Simulation summary

formula	system	functional	out-of-plane kinetic energy of the gallium atom at 10.19 fs [eV]	out-of-plane kinetic energy of the gallium atom at 21.97 fs [eV]	out-of-plane kinetic energy of the gallium atom at 35.38 fs [eV]	out-of-plane kinetic energy of the gallium atom at 47.48 fs [eV]	out-of-plane kinetic energy of the gallium atom at 62.59 fs [eV]	out-of-plane kinetic energy of the gallium atom at 78.1 fs [eV]
GaAs(100)-(2×2), ending in As-S pairs	recoil ejection of Ga from the surface, single MD trajectory, 9.38 eV outward normal recoil of Ga (3 Ga-As, 1 Ga-S surface bonds, depth 1.50 Å below the top atom), cell area 1.28 nm², 0 K	r2SCAN molecular dynamics	8.43	6.45	5.00	4.48	4.18	3.88